Calculated properties

TaCoSi (space group F4̄3m, No. 216), W_{Ta}, 1 in every 8 substituted; rVV10; calculated max. energy gap near EF 1.046 eV; calculated HOMO-LUMO energy gap ΔEHL 0.000 eV